Crystal  Case  Theory  Remark  Result
α-cristobalite SiO2(101) with 4.9 Cl per nm²  reaction SiMe3(NMe2) → SiMe3* + NMe2* (opening one of the surface's Si-O bonds; SiMe3(NMe2) = (dimethylamino)trimethylsilane), 1.63 nm² cell, gas at 10 Pa  transition-state theory on HSE06-D3(BJ)//r2SCAN+rVV10  r2SCAN+rVV10 missed its lab check on sticking probabilities; the product can fall back, so it assumes a further step that takes 1 s; with estimated vibrations  log10 of the site-normalised net rate (s⁻¹) at 150 °C, parallel reactions not considered -42.2; log10 of the site-normalised net rate (s⁻¹) at 250 °C, parallel reactions not considered -37.3; log10 of the site-normalised net rate (s⁻¹) at 350 °C, parallel reactions not considered -33.9; log10 of the site-normalised net rate (s⁻¹) at 450 °C, parallel reactions not considered -31.5
bare W(110) slab  reaction AlEt3 → AlEt2* + Et* (AlEt3 = triethylaluminium) at a full inhibitor layer of aniline (bound by aniline → C6H6N* + ½ H2; 2.0 per nm²), supercell area 1.48 nm², p_gas = 10 Pa  transition-state theory on r2SCAN+rVV10  not checked against measurements; with estimated vibrations  log10 of the site-normalised net rate (s⁻¹) at 150 °C, parallel reactions not considered 4.4; log10 of the site-normalised net rate (s⁻¹) at 250 °C, parallel reactions not considered 4.3; log10 of the site-normalised net rate (s⁻¹) at 350 °C, parallel reactions not considered 4.3
TiN(111) terminated by a full O overlayer where the next N plane would sit, with one H per three O  reaction O-[C5H13O2Si]* + Hf(NMe2)4 → O-Hf(NMe2)3* + [C5H13O2Si]NMe2 (Hf(NMe2)4 = tetrakis(dimethylamido)hafnium) at a full inhibitor layer of trimethoxy(propyl)silane (bound by Si(nPr)(OMe)3 + H* → SiC5H13O2* + CH4O; 1.8 per nm²), supercell area 1.62 nm², p_gas = 10 Pa  transition-state theory on rev-vdW-DF2//r2SCAN+rVV10  not checked against measurements; from a constrained structure, not a true saddle; other bonds change too; the final products' energy is unknown; with estimated vibrations  log10 of the site-normalised net rate (s⁻¹) at 150 °C, parallel reactions not considered -51.8; log10 of the site-normalised net rate (s⁻¹) at 250 °C, parallel reactions not considered -42.9; log10 of the site-normalised net rate (s⁻¹) at 350 °C, parallel reactions not considered -36.9
amorphous HfO2 with 6.7 OH per nm²  reaction Hf(NMe2)4 → HfC8H24N4(H)* (in which the surface's O-H bond parts, with what it took from the surface in brackets; Hf(NMe2)4 = tetrakis(dimethylamido)hafnium) at a full inhibitor layer of trimethoxy(phenyl)silane (bound by SiPh(OMe)3 + H* → SiC8H11O2* + CH4O; 2.5 per nm²), 1.19 nm² cell, gas at 10 Pa  transition-state theory on r2SCAN+rVV10  not checked against measurements; a product has no bond to the surface, and might desorb; a surface atom is drawn up, over an unknown barrier; an unconfirmed saddle; one patch of a glass that a learned potential made; the product can fall back, so it assumes a further step that takes 1 s; with estimated vibrations  log10 of the site-normalised net rate (s⁻¹) at 150 °C, parallel reactions not considered -30.9; log10 of the site-normalised net rate (s⁻¹) at 250 °C, parallel reactions not considered -29.0; log10 of the site-normalised net rate (s⁻¹) at 350 °C, parallel reactions not considered -27.7
bare Ru(0001) slab  reaction Hf(OiPr)4 → C12H27HfO4* + H* (by C-H scission; Hf(OiPr)4 = tetraisopropoxohafnium) at a full inhibitor layer of (dimethylamino)trimethylsilane (bound by SiMe3(NMe2) → SiC5H14N* + ½ H2; 1.9 per nm²), less one molecule per cell,, supercell area 1.57 nm², p_gas = 10 Pa  transition-state theory on optB88-vdW//r2SCAN+rVV10  not checked against measurements; assumes that the H is carried off; with estimated vibrations  log10 of the site-normalised net rate (s⁻¹) at 150 °C, parallel reactions not considered 3.1; log10 of the site-normalised net rate (s⁻¹) at 250 °C, parallel reactions not considered 4.0; log10 of the site-normalised net rate (s⁻¹) at 350 °C, parallel reactions not considered 4.0
bare Cu(111) slab  reaction [C4H10O3P]* + Ru(dmbd)(CO)3 → [C4H10O3P]Ru(dmbd)(CO)2* + CO (Ru(dmbd)(CO)3 = tricarbonyl(2,3-dimethylbutadiene)ruthenium) at a full inhibitor layer of butylphosphonic acid (bound by BuPO3H2 → PC4H10O3* + ½ H2; 5.4 per nm²), supercell area 1.48 nm², p_gas = 10 Pa  transition-state theory on optB88-vdW//r2SCAN+rVV10  not checked against measurements; from a constrained structure, not a true saddle; the final products' energy is unknown; with estimated vibrations  log10 of the site-normalised net rate (s⁻¹) at 150 °C, parallel reactions not considered -64.7; log10 of the site-normalised net rate (s⁻¹) at 250 °C, parallel reactions not considered -53.0; log10 of the site-normalised net rate (s⁻¹) at 350 °C, parallel reactions not considered -45.0
bare Mo(110) slab  reaction [C4H9S]* + GaCl3 → Cl* + [C4H9S]GaCl2* at a full inhibitor layer of butanethiol (bound by BuSH → C4H9S* + ½ H2; 5.9 per nm²), less one molecule per cell,, supercell area 1.54 nm², p_gas = 10 Pa  transition-state theory on optB88-vdW//r2SCAN+rVV10  not checked against measurements; from a constrained structure, not a true saddle; other bonds change too; the top may be a constrained point on the way into the layer; with estimated vibrations  log10 of the site-normalised net rate (s⁻¹) at 150 °C, parallel reactions not considered -0.8; log10 of the site-normalised net rate (s⁻¹) at 250 °C, parallel reactions not considered -0.7; log10 of the site-normalised net rate (s⁻¹) at 350 °C, parallel reactions not considered -0.6
NH2/NH-terminated amorphous Si3N4 (4.3 NH2/nm², 4.3 NH/nm²)  reaction [C5H7O2]* + WF6 → F* + [C5H7O2]WF5 at a full inhibitor layer of acetylacetone (enol) (bound by Hacac + NH2* → C5H7O2* + NH3; 3.4 per nm²), supercell area 1.16 nm², p_gas = 10 Pa  transition-state theory on r2SCAN+rVV10  not checked against measurements; a higher saddle may lie on the way; an unconfirmed saddle; its edge-sharing tetrahedra may be unusually reactive; one patch of a glass that a learned potential made; the slab has a lower form; with estimated vibrations  log10 of the site-normalised net rate (s⁻¹) at 250 °C, parallel reactions not considered -24.7; log10 of the site-normalised net rate (s⁻¹) at 400 °C, parallel reactions not considered -19.0; log10 of the site-normalised net rate (s⁻¹) at 550 °C, parallel reactions not considered -15.3
amorphous Ta2O5 film surface with an areal OH density of 4.7/nm²  reaction [C6H6N]* + MoO2Cl2 → Cl* + [C6H6N]MoO2Cl at a full inhibitor layer of aniline (bound by aniline + OH* → C6H6N* + H2O; 3.9 per nm²), less one molecule per cell,, supercell area 1.27 nm², p_gas = 10 Pa  transition-state theory on rev-vdW-DF2//r2SCAN+rVV10  not checked against measurements; in the adsorbed product the ligand only bridges to the surface; one patch of a glass that a learned potential made; the slab has a lower form; with estimated vibrations  log10 of the site-normalised net rate (s⁻¹) at 250 °C, parallel reactions not considered -3.1; log10 of the site-normalised net rate (s⁻¹) at 400 °C, parallel reactions not considered -2.6; log10 of the site-normalised net rate (s⁻¹) at 550 °C, parallel reactions not considered -2.3
amorphous Al2O3 film surface with an areal OH density of 7.2/nm²  reaction O-H* + MoCl5 → O-MoCl4* + HCl at a full inhibitor layer of butylphosphonic acid (bound by BuPO3H2 + OH* → PC4H10O3* + H2O; 5.4 per nm²), supercell area 1.11 nm², p_gas = 10 Pa  transition-state theory on optB88-vdW//r2SCAN+rVV10  not checked against measurements; from a constrained structure, not a true saddle; one patch of a glass that a learned potential made; the final products' energy is unknown; the reference layer relaxed to a lower form; the slab has a lower form; with estimated vibrations  log10 of the site-normalised net rate (s⁻¹) at 250 °C, parallel reactions not considered -90.9; log10 of the site-normalised net rate (s⁻¹) at 400 °C, parallel reactions not considered -71.2; log10 of the site-normalised net rate (s⁻¹) at 550 °C, parallel reactions not considered -58.7